First-principles data

Hf2Pd5Au (P4/mmm) / r2SCAN / modulus of rigidity 36 GPa / elastic modulus (E) 102 GPa
NbMo6S8 (P-1) / r2SCAN / modulus of rigidity 35 GPa / elastic modulus (E) 90 GPa